With transition-state theory on rev-vdW-DF2//r²SCAN+rVV10, we obtain for the reaction Mo(NtBu)2(NMe2)* + H2 → MoH(NtBu)(NHtBu)(NMe2)* on a-SiO<sub>2</sub> with chemisorbed Mo(NtBu)2(NMe2) (OH: 4.1 nm⁻², bound through O, formed from Mo(NtBu)2(NMe2)2 + O-H* with HNMe2 released) (in-plane cell area 1.45 nm², pressure of the gas 10 Pa) (remark: not checked against measurements; one patch of a glass that a learned potential made; the slab has a lower form; with estimated vibrations) a decadic logarithm of the rate coefficient in s⁻¹ for reaction out of the adsorbed state at 250 °C of -3.4.

With scalar-relativistic MP2, we obtain for a two-atom system of uncharged O and Ag in free space (lowest electronic state found, relative to the separated-atom limit) (remark: not checked against measurements) an interaction energy at a separation of 1.1 Å of 29.79 eV, an interaction energy at a separation of 1.2 Å of 17.10 eV, an interaction energy at a separation of 1.3 Å of 9.278 eV, an interaction energy at a separation of 1.4 Å of 4.609 eV, an interaction energy at a separation of 1.5 Å of 1.761 eV and an interaction energy at a separation of 1.6 Å of 0.020 eV.

Calculations on the reaction HfBr4* → Hf vacancy + HfBr4(g) at a top Hf atom (originally bonded to 4 O and 3 Cl) on Cl-terminated m-HfO<sub>2</sub>(-111) (9.2 Cl nm⁻²) (periodic surface cell, 1.31 nm² in area) with ωB97M-V//r²SCAN+rVV10 (remark: not checked against measurements; includes the strain of a crowded layer; may include a rearrangement of the surface) yield an energy required for desorption of the etch product of 1.75 eV.

With PBE0-D3(BJ), we obtain for the gas-phase reaction BiH2(OEt) → BiH3 + MeCHO (remark: not checked against measurements) a one-step enthalpic barrier at 298 K of 190.7 kJ/mol and a single-step entropy of the transition state relative to the reactants at 298 K and 1 bar of 0 J/(mol K).

Calculations on TiF<sub>4</sub> adsorbed on the clean TiN(100) surface (adsorbed as the whole molecule, 0.86 per square nanometre) with rev-vdW-DF2 (remark: the same calculation in r2SCAN+rVV10 missed its lab check) yield an E<sub>ads</sub> (negative for stable adsorption) of -3.03 eV.

Calculations on the reaction O-H* + Ru(dmbd)(CO)3 → O-Ru(CO)3(dmbd·H)* (Ru(dmbd)(CO)3 = tricarbonyl(2,3-dimethylbutadiene)ruthenium) on non-crystalline Al<sub>2</sub>O<sub>3</sub> with 7.2 surface OH groups per square nanometer (1.11 nm² of surface per supercell) with HSE06-D3(BJ)//r²SCAN+rVV10 (remark: r2SCAN+rVV10 missed its lab check on barriers; a lower path may exist; one patch of a glass that a learned potential made; the slab has a lower form) yield a transition-state energy relative to the adsorbed state of 1.31 eV and an apparent barrier (transition state vs. separated reactants) of 0.27 eV.

With r²SCAN-D4//ωB97X-D3(BJ), we obtain for gaseous CoF2(NH2)⁺ (sextet, cation of: amidodifluorocobalt) (remark: the quartet is spin-contaminated, so the true gap may differ much; a ground state's spin is unsure) an electronic energy gap (quartet minus sextet) of 0.16 eV.

With ωB97M-V//ωB97X-D3(BJ), we obtain for the gas-phase ion-pair formation e⁻ + SiF4(NHMe2) → SiF4⁻ + HNMe2⁺ + e⁻ (remark: not checked against measurements) a thermochemical reaction threshold ΔE(0 K) of 9.10 eV.

Calculations on the I<sub>1</sub> stacking fault on (0001) in Ga1 N1 (space group P6<sub>3</sub>mc) (normal strain of +3% across the plane (positive = tensile), σ<sub>⊥</sub> held at the resulting value and its work included) with r²SCAN yield a normal displacement across the fault (positive for expansion) of 0.004 angstrom and a −eΔφ across the fault, going toward the cation face (φ = electrostatic potential) of -0.067 eV.

Calculations on *W(C<sub>2</sub>H<sub>4</sub>)Br → *W(C<sub>2</sub>H<sub>4</sub>) + *Br over W(110) with harmonic transition-state theory on RPBE//rev-vdW-DF2 yield a 200 °C forward rate constant, log10(k/s⁻¹) of 6.2, a 300 °C forward rate constant, log10(k/s⁻¹) of 7.3, a 400 °C forward rate constant, log10(k/s⁻¹) of 8.1 and a log10 of the reverse rate constant in s⁻¹ at 300 °C, per site at unit coverages of 11.1.

Calculations on the splitting of adsorbed PH into hydrogen and phosphorus adatoms on the nickel-terminated (100) face of delta-phase Ni<sub>2</sub>Si (axes chosen so that b < a < c) with RPBE//rev-vdW-DF2 yield a reaction barrier measured from the adsorbed reactant of 0.04 eV.

With r²SCAN, we obtain for an H atom (neighbours Ga at 1.62 Å (which has 3 O), Zn at 1.79 Å (3 O); nearest O at 2.58 and 2.61 Å) at an O vacancy holding one H (charge 0; as H on metal; the missing O was bonded to 2 Ga and 1 Zn; nearest metals Ga at 1.8 Å, Ga at 2.0 Å, Zn at 2.4 Å, Ga at 3.1 Å and Ga at 3.1 Å) in amorphous Ga-Zn oxide (Ga:Zn = 5:1) (remark: a learned potential made the glass; this form is never the stable one in HSE06) a s-like net spin within the atom's PAW radius of 0.002 electrons.

Calculations on a N-on-O substitution in alpha-Ga<sub>2</sub>O<sub>3</sub> (space group R-3c) (growth conditions chosen to minimise the dopant's formation energy, chemical potentials of -1.03 eV (N) and -3.27 eV (O) referenced to the elements) with r²SCAN with HSE06 band edges (remark: not checked against measurements) yield a formation energy at the VBM for charge state +3 of -1.45 eV, a formation energy at the VBM for charge state +2 of 0.00 eV, a formation energy at the VBM for charge state 0 of 2.73 eV, a formation energy at the VBM for charge state -1 of 5.05 eV and a midgap formation energy of 2.73 eV.

With r²SCAN, we obtain for the N–N complex (N<sub>O</sub>–N<sub>O</sub>) in Ga1 In1 O4 Zn1 (space group P2/m) (cation-ordered supercell, global-minimum configuration found per charge state) (remark: the supercell may bias an open shell's anisotropy; not checked against measurements) a rate of change of the formation energy with equibiaxial tensile strain in (001), charge -1, Fermi level at the top of the valence band of -67 meV/% and a dE_f/dε (uniaxial stress ∥ [100], tensile ε > 0, q = -1, E<sub>F</sub> = E<sub>VBM</sub>) of -10 meV/%.

Calculations on the gas-phase dissociative ionization e⁻ + AlMe2(dmae) → AlMe2 + dmae⁺ (rearranged) + 2 e⁻ (dmae: 2-dimethylaminoethoxo) with B2GP-PLYP-D3(BJ)//ωB97X-D3(BJ) (remark: not checked against measurements) yield a thermochemical reaction threshold ΔE(0 K) of 10.70 eV.

Calculations on the aqueous cleavage of the Hf-O bond of Hf(OH)3-OHf(OH)3 (a cluster model of HfO2) by OH⁻ (no further explicit waters, etchant at 1 mol/L, hydrolysis) with r²SCAN-D4/SMD//B3LYP-D4 (remark: this method missed its lab check; includes the metal's uptake of water; the metal may hold too few waters; with so few waters the separated reactants lie too high, so the etchant seems too reactive; forms with a further bridge, which can be much lower, were left out) yield a complexation free energy at 25 °C (reactant complex minus separated reactants) of -100.9 kJ/mol, a ΔG<sub>TS</sub> relative to the free reactants for Hf–O bond scission at 25 °C of -11.3 kJ/mol and a ΔG of the product complex vs. separated reactants (25 °C) of -15.3 kJ/mol.